According to r2SCAN+U+rVV10, the copper iron oxide Cu₂FeO₄ (Imma, orthorhombic) has a shear modulus of 66 GPa and a Young's modulus of 175 GPa.